When ZrV$_{2}$H$_{3}$ in R$\bar{3}$m (compare: mixture) is calculated with RPBE, the volume in RPBE is 9.88 Å³ per atom and the formation energy in RPBE is -0.240 eV per atom.